At the PBEsol level, a perovskite SrZrO₃ supercell of 8 formula units with 1 Sr replaced by Zr and another 1 Sr removed (energetically lowest arrangement found, zero-stress geometry, Pmm2, pseudocubic a ≤ b ≤ c (a shortest, c longest)) (remark: the same calculation in r2SCAN+rVV10 missed its lab check; the cell is polar, so this may be a frozen ferroelectric's response) shows a frequency of the soft mode polarized along a of 39 1/cm, a polar soft-mode frequency ω_SM along b of 73 1/cm, a soft-mode frequency ω_s in the c direction of 194 1/cm, a soft-mode fraction of the ionic dielectric constant along a of 0.50, a Δε_soft/ε_ion along b of 0.14 and a c-axis soft-mode contribution normalized to the c-axis ionic dielectric constant of 0.29.